Simulation summary

A Ga atom (bonded to 5 O; 3.61 Å from the defect) at an O vacancy (charge 0; the missing O was bonded to 2 Ga and 2 Zn; nearest metals Zn at 1.6 Å, Zn at 1.6 Å, Ga at 1.9 Å, Ga at 2.5 Å and Ga at 3.5 Å) in amorphous Ga-Zn-O with Ga:Zn = 2:1 was studied in LAK on r2SCAN geometries (remark: such values missed their lab check; a learned potential made the glass), where its ⁷¹Ga quadrupolar coupling constant C_Q equals 8.0 MHz.
Within HSE06 on r2SCAN geometries, a Ga atom (bonded to 4 O at 1.84 to 1.86 Å) (the higher in coupling of 2 such) in amorphous Ga2O3 (defect-free, quenched sample 8) (remark: such values missed their lab check; a learned potential made the glass) is found to have a ⁷¹Ga quadrupolar coupling constant C_Q of 6.9 MHz.